A surface Ga atom (bonded to 3 N, and to O of the adsorbate; 0.1 Å below the adsorbate-free surface's top heavy atom) beside reacted AlMe2(OiPr) (split into C4H10AlO (on Ga and N) and CH3 (on Ga)) on bare GaN(10-10) (coverage 1.01 per nm²) was studied in r2SCAN ΔSCF on r2SCAN+rVV10 geometries (remark: its lab check passed, but had no case like this; its calibration, in a metal, may not carry over; other products may be lower), where its Ga 2p3/2 binding energy (referenced to the vacuum level of the adsorbate-free surface, calibrated to one measured line) equals 1121.87 eV.